Calculated properties

- InBi (space group Fm-3m): SCAN density of states within about 0.2 eV of the Fermi level 0.616 states/eV per atom, mean Fermi velocity 11.07 10⁵ m/s
- Au5HI4 (space group I4/mmm), on the lattice of Au5HBr4: DFT-LDA density of states within about 0.2 eV of the Fermi level 0.079 states/eV per atom